{"compound": "BaCdScF7", "space_group": "Cmcm", "method": "r2SCAN shifted to the HSE06 gap", "refractive index at 589 nm (along a)": 1.59, "refractive index at 589 nm (along b)": 1.58, "refractive index at 589 nm (along c)": 1.57}